First-principles data

PET-OMat-S (machine-learned potential) predicts that CrIrNi (P2_1/m) (remark: without LO-TO splitting) has a highest optical phonon frequency at Γ of 281 cm^-1.
GGA-PBEsol gives Sc2CoSiGe (C2/m) (remark: without LO-TO splitting) a highest optical phonon frequency at Γ of 418 cm^-1.
GGA-PBEsol predicts that MgTiCuIn (P4mm) (remark: without LO-TO splitting) has a highest optical phonon frequency at Γ of 241 cm^-1.
GGA-PBEsol predicts that TiCoPtGa (I-4m2) (remark: without LO-TO splitting) has a highest optical phonon frequency at Γ of 287 cm^-1.
PET-MAD-S 1.6 (machine-learned potential) gives PdAuSnBi (P3m1) (remark: without LO-TO splitting) a highest optical phonon frequency at Γ of 174 cm^-1.
GGA-PBEsol gives PdAuIn (R-3m) (remark: without LO-TO splitting) a highest optical phonon frequency at Γ of 209 cm^-1.
MACE-MPA-0 (machine-learned potential) gives Y3Co2Sn3 (C2/m) (remark: without LO-TO splitting) a highest optical phonon frequency at Γ of 236 cm^-1.
MACE-MPA-0 (machine-learned potential) gives Ta2VFe (Fm-3m) (remark: without LO-TO splitting) a highest optical phonon frequency at Γ of 223 cm^-1.
GGA-PBEsol predicts that PdAu3Sn6 (P2_1/c) (remark: without LO-TO splitting) has a highest optical phonon frequency at Γ of 186 cm^-1.
SevenNet-0 (machine-learned potential) predicts that Co2Pt2Cu (Imm2) (remark: without LO-TO splitting) has a highest optical phonon frequency at Γ of 238 cm^-1.
GGA-PBEsol gives Zr3Te (P4/mmm) (remark: without LO-TO splitting) a highest optical phonon frequency at Γ of 201 cm^-1.
MACE-MPA-0 (machine-learned potential) predicts that Sc5ZrIn4 (P4/mmm) (remark: doubtful: it relaxed to a cell whose proportions differ from the given one's by over 8%; without LO-TO splitting) has a highest optical phonon frequency at Γ of 182 cm^-1.
MACE-MPA-0 (machine-learned potential) gives VNi3 (P6_3/mmc) (remark: without LO-TO splitting) a highest optical phonon frequency at Γ of 269 cm^-1.
GGA-PBEsol predicts that Y3RuNi2 (P4/mmm) (remark: without LO-TO splitting) has a highest optical phonon frequency at Γ of 208 cm^-1.
GGA-PBEsol predicts that RhPdAs (P-62m) (remark: without LO-TO splitting) has a highest optical phonon frequency at Γ of 266 cm^-1.
EAM (force field) gives PtAuAg2 (R-3m) (remark: without LO-TO splitting) a highest optical phonon frequency at Γ of 167 cm^-1.
GGA-PBEsol gives TaCrAlC (P6_3mc) (remark: without LO-TO splitting) a highest optical phonon frequency at Γ of 687 cm^-1.
GGA-PBEsol gives YNbN2 (Pnma) (remark: without LO-TO splitting) a highest optical phonon frequency at Γ of 672 cm^-1.
GGA-PBEsol gives Ti2NbC2N (I4mm) (remark: without LO-TO splitting) a highest optical phonon frequency at Γ of 657 cm^-1.
PET-OMat-S (machine-learned potential) predicts that Ta4Pt5Zn (P4/mmm) (remark: without LO-TO splitting) has a highest optical phonon frequency at Γ of 193 cm^-1.
rigid-ion Morse (force field) predicts that NiGeO3 (R-3) (remark: without LO-TO splitting) has a highest optical phonon frequency at Γ of 869 cm^-1.
GGA-PBEsol gives WMoIrAg (Pmm2) (remark: without LO-TO splitting) a highest optical phonon frequency at Γ of 228 cm^-1.
MEAM (force field) gives PdNi4 (I4/mmm) (remark: without LO-TO splitting) a highest optical phonon frequency at Γ of 295 cm^-1.
MACE-MPA-0 (machine-learned potential) predicts that Ti2TaMn (P4/mmm) (remark: without LO-TO splitting) has a highest optical phonon frequency at Γ of 253 cm^-1.